Calculated properties

MACE-MPA-0 (machine-learned potential) predicts that Bi2O3 (No. 159) (under biaxial strain of -1.2% in the (0001) plane) has a strain energy per atom of 1.357 meV atom⁻¹ and an average in-plane stress (tensile positive) of -1.076 GPa.
PET-OMat-S (machine-learned potential) gives BaAgGa3 (No. 107) (+2.25% [001]/[100] shear strain) a strain energy per atom of 1.099 meV atom⁻¹ and a shear stress component of 0.630 GPa.
MACE-MPA-0 (machine-learned potential) gives V5Al4 (No. 139) (under biaxial strain of +0.5% in the (110) plane) a strain energy per atom of 0.416 meV atom⁻¹ and an average in-plane stress (tensile positive) of 0.926 GPa.
PET-OMAD-S+D3(BJ) (machine-learned potential) gives In2Al5GaTe4S4 (No. 8) (under biaxial strain of +3.6% in the (100) plane) a strain energy per atom of 11.03 meV atom⁻¹ and an average in-plane stress (tensile positive) of 1.280 GPa.
MACE-MPA-0 (machine-learned potential) gives Ruddlesden-Popper Sr2MoO4 (+1.2% [110]/[001] shear strain) a strain energy per atom of 0.306 meV atom⁻¹ and a shear stress component of 0.554 GPa.
DFT-PBEsol gives Cd2Hg4S3Se3 (No. 156) (under biaxial strain of +1.2% in the (0001) plane) a strain energy per atom of 2.142 meV atom⁻¹ and an average in-plane stress (tensile positive) of 1.070 GPa.
DFT-r2SCAN predicts that Hg5ZnS2Te4 (No. 156) (-1% uniaxial deformation along [1-100]) has a strain energy per atom of 0.326 meV atom⁻¹ and a uniaxial stress (tension positive) of -0.361 GPa.
r²SCAN+D3(BJ) predicts that C12H8AuN5O3 (No. 5) (under biaxial strain of +0.75% in the (001) plane) has a strain energy per atom of 0.111 meV atom⁻¹ and an average in-plane stress (tensile positive) of 0.286 GPa.
PET-OMat-S (machine-learned potential) predicts that CuGaSnSe4 (No. 82) (under biaxial strain of +1% in the (001) plane) has a strain energy per atom of 0.681 meV atom⁻¹ and an average in-plane stress (tensile positive) of 0.415 GPa.
DFT-r2SCAN predicts that In4Ga2AlAs7 (No. 5) (+1.6% biaxial strain parallel to (001), zero out-of-plane strain) has a strain energy per atom of 5.930 meV atom⁻¹ and an average in-plane stress (tensile positive) of 2.259 GPa.
CHGNet 0.3.0 (machine-learned potential) gives Ti5Cu6Al (No. 71) (under biaxial strain of +1.6% in the (010) plane) a strain energy per atom of 0.594 meV atom⁻¹ and an average in-plane stress (tensile positive) of 0.355 GPa.
TPSS predicts that Tl3AsSe3 (No. 160) (+0.75% uniaxial deformation along [1-100]) has a strain energy per atom of 0.051 meV atom⁻¹ and a uniaxial stress (tension positive) of 0.101 GPa.
WC gives chalcopyrite AgAlSe2 (+1.6% uniaxial deformation along [110]) a strain energy per atom of 1.023 meV atom⁻¹ and a uniaxial stress (tension positive) of 0.872 GPa.
DFT-r2SCAN gives Ta2Co (No. 140) (+3% uniaxial deformation along [110]) a strain energy per atom of 7.445 meV atom⁻¹ and a uniaxial stress (tension positive) of 5.060 GPa.
DFT-r2SCAN predicts that AgCuF6 (P312) (+1.2% shear strain between [1-100] and [0001]) has a strain energy per atom of 0.225 meV atom⁻¹ and a shear stress component of 0.542 GPa.
DFT-PBEsol gives Pb5SSe4 (C2/m) (+2% biaxial strain in the (001) plane, other dimensions held) a strain energy per atom of 8.827 meV atom⁻¹ and an average in-plane stress (tensile positive) of 2.457 GPa.